Calculated properties

ZnMgCl₄ (Pc, No. 7) by LAK (remark: doubtful: it includes the strain energy of another functional's geometry) => energy of mixing from ZnCl2 and MgCl2 in the Pna21 structure 1.227 meV/atom